Calculated properties

compound, symmetry, theory, formation energy [eV per atom]
rhombohedral CuSiAsS, "R3m, rhombohedral", DFT-LDA, -0.34